{"compound": "antiperovskite Mn3ZnN", "space_group": "Pm-3m", "system": "(100) surface, slab: large", "method": "RPBE", "adsorption energy of C by RPBE [eV]": 1.78, "adsorption energy of O by RPBE [eV]": -0.38, "adsorption energy of C less that of O by RPBE [eV]": 2.16}
{"compound": "NiCoGe", "space_group": "P6₃/mmc, #194", "method": "r2SCAN", "density [g/cm³]": 9.15, "energy above competing phases [meV/atom]": 109, "cohesive energy [eV/atom]": 4.49, "states at Fermi level [per eV per atom]": 0.60}
{"compound": "Si₃As₄", "space_group": "P4̄3m, #215", "method": "r2SCAN", "bulk modulus [GPa]": 66}
{"compound": "mullite-type Mn₂PrO₅", "method": "HSE06", "energy of formation [eV per atom]": -2.41}
{"compound": "Hf₂KTe₆", "space_group": "Amm2, #38", "method": "r2SCAN+rVV10", "energy of formation [eV per atom]": -0.87}
{"compound": "Pd₂LaGe", "space_group": "Pnma, #62", "method": "r2SCAN", "bulk modulus [GPa]": 108}
{"compound": "Cd₇PdSi₈As₄P₁₂", "space_group": "P1, #1", "method": "r2SCAN, harmonic", "lowest optical phonon at Γ (negative if imaginary) by r2SCAN [cm⁻¹]": 51, "highest phonon at Γ without the LO shift by r2SCAN [cm⁻¹]": 490, "lowest phonon among the waves that double the cell (negative if imaginary) by r2SCAN [cm⁻¹]": 44, "most imaginary phonon (negative, or 0 if there is none) by r2SCAN [cm⁻¹]": 0, "top of the phonon spectrum by r2SCAN [cm⁻¹]": 494, "mean phonon frequency by r2SCAN [cm⁻¹]": 246}
{"compound": "AlInCu₂Se₄(101) surface", "space_group": "I4̄, #82", "method": "HSE06, as a correction to r2SCAN+rVV10", "ionisation energy by HSE06 [eV]": 5.79, "electron affinity by HSE06 at the most stable face [eV]": 4.13}
{"compound": "Ga₅CuSe₈", "space_group": "C2, #5", "method": "r2SCAN", "bulk modulus [GPa]": 45}
{"compound": "K₃SbSe₃(100) surface", "space_group": "P2₁3, #198", "method": "r2SCAN+rVV10", "remark": "about 0.7 eV more on a face of like energy", "semilocal electron affinity [eV]": 1.76, "semilocal ionisation energy [eV]": 4.39}
{"compound": "SnCu₂Tl₂Te₄", "space_group": "Fmm2, #42", "method": "the study of doping limits (r2SCAN+rVV10, against HSE06's band edges)", "n-type doping limit below the conduction-band bottom [eV]": 0.18, "p-type doping limit above the valence-band top [eV]": 0.31, "lower doping limit [eV]": 0.18}
{"compound": "monoclinic ZrO2", "space_group": "P21/c", "system": "Sc on Zr's site", "method": "the study of a defect (r2SCAN, against HSE06's band edges, with one trapped carrier's self-interaction removed)", "defect's formation energy in mid-gap, under the growth that favours it [eV]": -0.03}
{"compound": "Tl2Te3O7", "space_group": "P-1", "system": "(01-2) surface", "method": "G0W0@r2SCAN, with the vacuum from r2SCAN", "remark": "about 0.4 eV less on a face of like energy", "electron affinity by G0W0 [eV]": 2.87, "ionisation energy by G0W0 at the most stable face [eV]": 7.24}
{"compound": "W₃V₄", "space_group": "I4/mmm, #139", "method": "r2SCAN", "bulk modulus [GPa]": 243}
{"compound": "Ti₂Se(120) surface", "space_group": "Pnnm, #58", "method": "r2SCAN+rVV10", "surface energy [J/m²]": 1.76}
{"compound": "CaGe₄O₉", "space_group": "C2, #5", "method": "HSE06", "complexity factor of the electrons in HSE06": 1, "electron mass in HSE06, in the lightest direction [mₑ]": 0.34, "electron mass in HSE06, in the heaviest direction [mₑ]": 0.39, "least vertical distance from the electrons' band to the next, near its edge, in HSE06 [eV]": 2.99, "assured complexity factor of the electrons in HSE06": 1, "assured density-of-states mass of the electrons in HSE06 [mₑ]": 0.37}